Ge3N4 (P63/m, No. 176) (β-Si3N4 structure) was studied in DFT (r2SCAN), where its lattice constant a equals 8.057 Å and its lattice constant c equals 3.087 Å. Within ωB97M-V/C-PCM//B3LYP-D4, the formation of SiH2(OH)(ONH2) and SbH3 from NH2OH and SiH2(OH)(SbH2) in aqueous solution (purely implicit solvation in pure water, undissociated molecules at 1 M) (remark: checked against only a few measurements) is found to have a Gibbs energy of reaction at 25 °C of -76.1 kJ/mol. Zn at the Σ5 (310)[001] symmetric tilt grain boundary in fcc Ir (substituting for Ir 0.6 Å from the boundary plane, one solute atom per 0.94 nm²) was studied in DFT (r2SCAN) (remark: this method missed its lab check), where its segregation energy from a substitutional site in bulk Ir (negative if bound) equals 0.00 eV. the CH3OH* → CH2OH* + H* step on the (0001) facet of Ru precovered with 1.3 COD per nm² (1.59 nm² cell, cod: 1,5-cyclooctadiene) was studied in optB88-vdW//rev-vdW-DF2 (remark: the same calculation in rev-vdW-DF2 missed its lab check on clean surfaces' barriers; the clean surface's cell may differ in width), where its energy of the transition state less that on the clean surface, both relative to the gas equals 0.29 eV. A Ga atom (bonded to 4 O and 1 H; to 4 O without the defect; 1.90 Å from the defect) at an O vacancy with one H 4.0 Å away (charge -1; as H on metal; the missing O was bonded to 2 Ga and 2 Zn; the metals nearest to the vacant site are Ga at 1.3 Å, Zn at 1.8 Å, Zn at 2.0 Å, Zn at 3.1 Å and Ga at 3.6 Å) in amorphous In-Ga-Zn oxide (In:Ga:Zn = 1:3:6) was studied in HSE06 on r2SCAN geometries (remark: such values missed their lab check; a learned potential made the glass; metals trap two of the electrons, and in HSE06 such forms are almost never as stable as charge +1; includes a lasting rearrangement of the glass), where its quadrupole coupling C_Q of ⁷¹Ga equals 14.4 MHz. The etch step Cl2(g) → Cl (held as an anion, near the surface but with no covalent bond to it) + Cl (on the site's own Si and its neighbour Si), with the surface's Si-Si (the named bond) parted (the first reaction of Cl2 near the Si-Si dimer bond of (*Si)2(*SiCl)SiCl; biaxially strained by -2%) on Cl-terminated Si(100)-(2×1) (one Cl per dimer atom) (1.14 nm² supercell) was studied in HSE06-D3(BJ)//r2SCAN+rVV10 with a ωB97M-V cluster correction (remark: r2SCAN+rVV10 missed its lab check on barriers; another bond may react more easily), where its activation barrier (from the adsorbed state) equals 1.12 eV, its transition-state energy (relative to the separated reactants) equals 0.96 eV, its reverse barrier equals 0.66 eV and its overall barrier (largest rise from any state to a later one) equals 1.12 eV. Within DFT (r2SCAN), a periodically ordered alloy containing 1 As_P per 8 P lattice sites in InP (F-43m, No. 216) (In8P7As (F-43m), uncharged cell, pure shear stress on (111) along [11-2], other stresses zero) (remark: on a k-mesh that may miss the band edges) is found to have a computed band gap (from the highest filled to the lowest empty level, so zero if the guest adds carriers, at 38.5% shear strain) of 0.00 eV, a computed band gap (from the highest filled to the lowest empty level, so zero if the guest adds carriers, at 42% shear strain) of 0.00 eV and a computed band gap (from the highest filled to the lowest empty level, so zero if the guest adds carriers, at 45.5% shear strain) of 0.00 eV. the Sn_4 cluster on Mo(110) with a 1/2 ML (2×1) O overlayer in threefold hollows (not reacted with the substrate) was studied in RPBE (remark: the same calculation in r2SCAN+rVV10 missed its lab check; a larger cell may hold a lower, longer shape), where its energy of the heaped or upright form less the flat-lying form equals 0.36 eV. Within harmonic transition-state theory on optB88-vdW//rev-vdW-DF2, SiF4(ads) → SiF3(ads) + F(ads) on Si-terminated IrSi(011), axes b < a < c, at an Cl precoverage of 5.1 nm⁻² (1.57 nm² surface supercell) (remark: the same calculation in rev-vdW-DF2 missed its lab check on clean surfaces' barriers; the layer rearranges into a higher form than its reference, and a lower one may exist) is found to have a log10 of the forward rate constant in s⁻¹ (200 °C) of -4.0, a log10 of the forward rate constant in s⁻¹ (300 °C) of -1.4, a log10 of the forward rate constant in s⁻¹ (400 °C) of 0.5, a log10 of the backward rate constant in s⁻¹ (300 °C, per site at unit coverages) of 1.1 and a log10 of the reaction probability per collision from the gas (300 °C, if the layer doesn't block it) of -14.1. Within rev-vdW-DF2 with HSE06 band edges, Gd on Ti's site in rhombohedral BaTiO3 (R3m) (with the pure elements as reservoirs) (remark: the guest's 4f shell is frozen; not checked against measurements) is found to have a formation energy with Fermi level in mid gap of 1.52 eV and a most stable charge with Fermi level in mid gap of -1 e. near-interface Si dangling bond (O3 backbonds) + CH3, SiO2 on polar 4H-SiC (4.6 Å inside the amorphous SiO2 layer from interface 1, which it forms with the Si face ((0001)) of 4H-SiC) was studied in DFT (r2SCAN) (remark: one site in one model; the site was built around H, so may be tight; a lower structure may be missing; not checked against measurements), where its passivation reaction energy (negative if exothermic) exchanging atoms with graphite and H2 molecules (Fermi level at mid-gap of 4H-SiC) equals -2.60 eV and its passivation reaction energy (negative if exothermic) from CH4, releasing 1/2 H2 (Fermi level at mid-gap of 4H-SiC) equals -1.36 eV. A Zn atom (with a share of the trapped electrons; neighbours O at 2.05, 2.05 and 2.08 Å; nearest metal Ga at 2.59 Å; 1.52 Å from the defect) at an O vacancy with one H 2.4 Å away (charge -1; as H on metal; the missing O was bonded to 1 Ga and 2 Zn; the metals nearest to the vacant site are Zn at 1.5 Å, Ga at 1.6 Å, Zn at 1.6 Å, Zn at 3.5 Å and Ga at 3.6 Å) in reduced-density amorphous InGaZnO4 (ρ = 5.24 g cm⁻³) was studied in DFT (r2SCAN) (remark: not checked against measurements; a learned potential made the glass; metals trap two of the electrons, and in HSE06 such forms are almost never as stable as charge +1; without the cell's charged background, about 0.2 eV higher per unit of positive charge; with the core hole its sign may differ), where its initial-state Zn 1s binding-energy shift (relative to its element's mean in the defect-free film) equals 0.48 eV and its initial-state Zn 1s binding-energy shift (relative to the same atom without the defect) equals 0.93 eV.